DFT results

Rh(acac)3 adsorbed on Rh(111) precovered with 3.2 C2H5 per nm², 1.57 nm² cell, acac: acetylacetonate by RPBE//rev-vdW-DF2 (remark: the same calculation in rev-vdW-DF2 missed its lab check on clean surfaces) => E_ads (negative if bound) 3.58 eV, shift in adsorption energy vs. the clean surface (positive if weaker) 2.03 eV
MoO2F2(ads) on Zn-precovered Mo(110) with an Zn areal density of 14.3 × 10^14 cm⁻², supercell area of 1.12 nm² by r2SCAN+rVV10//rev-vdW-DF2 (remark: the same calculation in rev-vdW-DF2 missed its lab check on clean surfaces) => E_ads (negative if bound) -1.67 eV
RuO4 adsorbed on Ru(0001) with a precoverage of 5.9 CH3 nm⁻², supercell area of 1.02 nm² by RPBE//rev-vdW-DF2 (remark: the same calculation in rev-vdW-DF2 missed its lab check on clean surfaces; an adsorbed state may be short-lived; it may split as it lands) => E_ads (negative if bound) -1.49 eV
Ir(C2H4)2(acac) adsorbed on Ir(211) precovered with 2.2 B per nm², 1.82 nm² cell, acac: acetylacetonate by r2SCAN+rVV10//rev-vdW-DF2 (remark: the same calculation in rev-vdW-DF2 missed its lab check on clean surfaces; it may split as it lands) => E_ads (negative if bound) -3.72 eV, shift in adsorption energy vs. the clean surface (positive if weaker) 0.20 eV
hexafluoroacetylacetone (enol) adsorbed on aminated monoclinic HfO2(001), with 3.8 bridging NH2 and 3.8 bridging OH per nm², adsorbed as the whole molecule, 0.95 per square nanometre by RPBE-D3//r2SCAN+rVV10 (remark: not checked against measurements; the surface is metastable, as it has a lower form; at best metastable, as a reacted form is lower in r2SCAN+rVV10; a bond of the surface opens) => adsorption energy E_ads (negative = exothermic) -0.74 eV